Simulation summary

In3AlP3As [No. 8], neutral V_In (site 2 of 2), supercell of 32 atoms by r²SCAN+D3(BJ)-ATM (remark: doubtful: the cell, or its vacuum, may be too small for this result) => calculated maximum gap around the Fermi energy 1.467 eV
SrCu3 [No. 12] by PBEsol => density of states within about 0.4 eV of the Fermi energy 0.449 states/eV per atom
Ir3Zn2(10-11) [No. 166], 7.1 Å thick film by r²SCAN => WF 4.89 eV
Y2Ir6B [Fm-3m] by HSE06 => density of states within about 0.4 eV of the Fermi energy 0.344 states/eV per atom, G_VRH 138.4 GPa, VRH Young's modulus 349.9 GPa, C11 410.9 GPa, C12 166.1 GPa, C44 150.1 GPa
Cd2Hg2ZnTe5 [No. 119] by r²SCAN => conduction-band effective mass 0.04 m0
MnFe2F8(101) [No. 121], 4.3 Å thick film by PBEsol (remark: not the ground state) => surface energy σ 0.31 J/m²
SbAt3 [No. 148] by HSE06+D3(BJ) (remark: doubtful: it includes the strain energy of another functional's geometry) => formation energy -0.50 eV/atom
CsRbAs3 [No. 69], K_Cs, sublattice concentration 1/6 by HSE06 => calculated maximum gap around the Fermi energy 0.894 eV, calculated energy gap between occupied and unoccupied states 0.894 eV
Nb2VC2 [No. 127] by PET-MAD-S 1.6 (machine-learned potential) => average volume per atom 11.2 Å^3/atom
Au2Bi2O2SeS [No. 74] by SG4 => calculated bandgap 0.00 eV
ScIrCoB2 [No. 119], neutral Ir_Co, supercell of 25 atoms by r²SCAN => density of states within about 0.4 eV of the Fermi energy 0.437 states/eV per atom
Sr4AuGa(110) [No. 123], 8.2 Å thick film by r²SCAN (remark: doubtful) => density of states within about 0.2 eV of the Fermi energy 1.058 states/eV per atom
Ca2Rh3Pt [No. 166], Ag_Rh, sublattice concentration 1/12 by LDA (remark: doubtful: it includes the strain energy of another functional's geometry) => substitution energy 0.06 eV
BaPdBiSb [No. 63] by PET-OMat-S (machine-learned potential) => G_VRH 17.56 GPa, VRH Young's modulus 47.03 GPa, Voigt-Reuss-Hill Poisson ratio ν_VRH 0.339, longitudinal wave speed c_L in a polycrystal 3.033 km s⁻¹, speed of sound (shear waves, polycrystal) 1.496 km s⁻¹, elastic-constant Debye temperature T_D 160.2 K
Sn4PtS8Se2 [No. 8] by rVV10 => hole eff. mass (directional harmonic avg.) 0.397 m0, G_VRH 20.79 GPa, VRH Young's modulus 52.48 GPa, Voigt-Reuss-Hill Poisson ratio ν_VRH 0.262
PdTa2S4Se2 [No. 12] by MS1 (remark: doubtful: it includes the strain energy of another functional's geometry) => formation energy -0.78 eV/atom